Computed values

| Formula | Space group | Theory | net spin moment [μB/atom] |
|---|---|---|---|
| Co12Ni9Te4 | Cmcm, orthorhombic | r2SCAN | 1.10 |
| CsMg4B3N6 | C2/m, monoclinic | r2SCAN | 0.00 |